r²SCAN gives Ca2Rh2Sn (P4/mbm, tetragonal) an electric field gradient V_zz at Ca of -3.65 ×10²¹ V/m², an EFG asymmetry parameter η at the Ca site of 0.22, an unsigned quadrupole coupling constant (QCC) of Ca of 3.60 MHz, a Ca NQR frequency ν_NQR (highest line) of 0.768 MHz, an electric field gradient V_zz at Rh of -2.53 ×10²¹ V/m² and an EFG asymmetry parameter η at the Rh site of 0.07.
r²SCAN predicts that MgNbRh2 (Fm-3m, cubic) has a cell volume per atom of 15 A^3/atom.